Computed values

| Formula | Space group | System | Method | Remark | Result |
|---|---|---|---|---|---|
| Fr₂Ni₃S₄ | Fmmm | (110) facet, 7.6-Å-thick slab | HISS | - | calculated energy band gap 0.72 eV |
| TaSi2 | P3212 | Pd substituting for Ta, 1 in 9 | PBEsol | doubtful: the average over energy may be far from the value at the Fermi level itself, and can even change the other way | average DOS within approximately ±0.4 eV of the Fermi level 0.304 states/eV per atom |
| ordered FeSi₀.₇₅Ge₁.₂₅ | C2 | - | PET-OMat-S (machine-learned potential) | - | G_VRH 60.82 GPa; Young's modulus (Voigt–Reuss–Hill average) 156.7 GPa; maximum phonon frequency at Γ (simulation cell) 435.2 cm⁻¹; mixing energy relative to FeGe₂ and FeSi₂ in the P42/mnm structure 15.33 meV atom⁻¹; Poisson's ratio from the Hill-averaged bulk and shear moduli 0.288; isotropic aggregate VP 5.968 km/s |
| Pt4SSe2Te5 | P3m1 | neutral Se vacancy (site 2 of 2), 36-atom cell, from the pure elements | r2SCAN | doubtful: it includes the strain energy of another functional's geometry | formation energy E_f 1.68 eV |
| CN₄Ta₅ | P6̄m2 | - | optB88-vdW | - | average DOS within approximately ±0.4 eV of the Fermi level 0.309 states/eV per atom |
| CaCoC2O6 | R-3 | - | HISS | - | calculated largest eigenvalue gap in the neighborhood of the Fermi level 5.964 eV; calculated HOMO-LUMO energy gap ΔEHL 5.964 eV; largest local magnetic moment (spin contribution) 2.748 Bohr magnetons |
| ordered Zr₀.₆Ti₀.₄S₂ | P1̄ | Br at the S position (Br_S) (site 2 of 5), 1-in-20 replacement | HSE06+D3(BJ) | - | calculated largest eigenvalue gap in the neighborhood of the Fermi level 0.968 eV; calculated HOMO-LUMO energy gap ΔEHL 0.000 eV |
| As₅BGa₂In₂ | Cm | (010) facet, 5.9-Å-thick slab | HSE06 | - | ionization energy 5.32 eV |
| I₆NbV | P3̄1m | neutral Cu interstitial (Cuᵢ), 24 atoms/cell | N12 | doubtful: the moment doesn't fit the electron count, so bands are partly filled on this k-mesh | total magnetic moment per cell 6.828 Bohr magnetons; largest local magnetic moment (spin contribution) 2.169 Bohr magnetons |
| AlGa₅P₅Sb | Pmm2 | - | PBEsol | - | G_VRH 46.27 GPa; Young's modulus (Voigt–Reuss–Hill average) 115.9 GPa; Poisson's ratio from the Hill-averaged bulk and shear moduli 0.252; empirical-model Hv 6.987 GPa |
| CuNiO₂ | P6₃/mmc | Co at the Ni position (Co_Ni), 1-in-8 replacement | vdW-DF-C09 | - | average DOS within approximately ±0.4 eV of the Fermi level 0.485 states/eV per atom; near-EF spin polarization 61.90 %; total magnetic moment per cell 6.508 Bohr magnetons; largest local magnetic moment (spin contribution) 0.823 Bohr magnetons |
| FeZn | P4/mmm | (110) facet, 5.4-Å-thick slab | PBEsol | - | surface formation energy 1.95 J m-2 |
| CuMg₄Pt₅ | P4/mmm | - | r2SCAN+SOC | doubtful: it includes the strain energy of another functional's geometry | formation energy per atom -0.72 eV/atom |
| As₅Ga₅InP | Cm | - | r2SCAN | - | formation energy per atom -0.44 eV/atom |
| Y6Rh5Ga | Immm | (001) surface, 21.7 Å film | r2SCAN+rVV10 | - | surface formation energy 1.50 J m-2 |
| ordered Cs₀.₅K₀.₅InI₂ | P2/m | neutral vacancy on the I sublattice (V_I) (next to 1 Cs, 3 In and 2 K), 32 atoms/cell | DD-RSH-CAM | - | calculated largest eigenvalue gap in the neighborhood of the Fermi level 1.709 eV; calculated HOMO-LUMO energy gap ΔEHL 1.677 eV; total magnetic moment per cell 1 Bohr magnetons; largest local magnetic moment (spin contribution) 0.158 Bohr magnetons |